Calculated properties

| Compound | Symmetry | Functional | Calculated VBM–CBM gap [eV] |
|---|---|---|---|
| GeSeS | P2/m | DFT (LDA) | 0.0 |